| Compound | System | Functional | Remark | Quadrupole coupling C_Q of ⁷¹Ga [MHz] |
|---|---|---|---|---|
| amorphous InGaZnO4 | Ga atom (bonded to 5 O; 3.28 Å from the defect) at an O vacancy holding two H (charge 0; as two H on metals; the missing O was bonded to 2 In and 1 Ga; nearest metals In at 2.0 Å, Ga at 2.0 Å, In at 2.9 Å, Ga at 3.6 Å and Ga at 3.9 Å) | HSE06 on r2SCAN geometries | such values missed their lab check; a learned potential made the glass; includes a lasting rearrangement of the glass | 13.7 |